{"formula": "trigonal CuScP2Se6", "sg": "P31c", "xc": "r²SCAN", "mass per unit volume [g/cm3]": 4.23, "cohesive energy of the solid [eV/atom]": 3.60}